First-principles data

Calculations on a Ga atom (bonded to 5 O; to 4 O without the defect; 2.37 Å from the defect) at interstitial H (charge -1; as a hydroxyl; nearest metals Ga at 2.4 Å, Zn at 2.5 Å, Ga at 2.7 Å, In at 2.9 Å and Zn at 3.0 Å) in a-InGaZnO4 (low density, 5.53 g/cc) with DFT (r2SCAN) (remark: such values missed their lab check; a learned potential made the glass; metals trap two of the electrons, and in HSE06 such forms are almost never as stable as charge +1; includes a lasting rearrangement of the glass) yield a ⁷¹Ga quadrupolar coupling constant C_Q of 15.7 MHz and an EFG asymmetry parameter η of 0.23.